r2SCAN predicts that the (001) surface of rock-salt SrO (space group Fm-3m) (15.4 Å film) has a computed band gap of 3.0 eV. Experiment gives bulk SrO (Fm-3m) a band gap of 5.8 eV. PBEsol gives orthorhombic PdAuPb₈ (space group C222, no. 21) a computed band gap of 0.0 eV. PBE0 gives the (010) surface of BaH2 (space group Pnma) (4.1 Å film) a computed band gap of 4.2 eV. RPBE gives NaCuZn2H6 (space group Fm-3m) a computed band gap of 0.0 eV. PBE predicts that monoclinic Ti₄CoIrNi₂Si₄ (space group Pm, no. 6) has a computed band gap of 0.0 eV. PBE0@PBE gives the (010) orthorhombic RbYCdAs₂ surface (space group Cmc2₁, no. 36) (22.5 Å film) a computed band gap of 1.7 eV. SCAN predicts that hexagonal Hf₃Rh₃SiGe₂ (space group P-6, no. 174) has a computed band gap of 0.0 eV. PBEsol predicts that YNi5 (space group P6/mmm) has a computed band gap of 0.0 eV. Experimentally, YNi5 (P6/mmm) has a band gap of 0 eV (Haucke compound, a metal, no gap). HSE06@PBE predicts that trigonal MgCdZn₄O₆ (space group P3, no. 143) has a computed band gap of 2.6 eV. LAK gives the (110) tetragonal Si₂CGe surface (space group I-42d, no. 122) (3.5 Å film) a computed band gap of 0.9 eV. HSE06 gives the (11-20) rhombohedral ordered In₀.₆Ga₀.₄P₀.₄As₀.₆ surface (space group R3m, no. 160) (4.1 Å film) a computed band gap of 2.3 eV. vdW-DF-cx gives monoclinic Pd₃PtGe₂Si₂ (space group Pm, no. 6) a computed band gap of 0.0 eV.